4H-SiC, Fᵢ–Sc_Si pair, 4H polytype, charge -2, Cs symmetry, local vibrational mode: the highest of 4, mostly of atoms other than the defect's F by r²SCAN -> ¹²C→¹³C isotope shift of the harmonic frequency for one C atom 2.24 Å from the defect's F -33.9 cm-1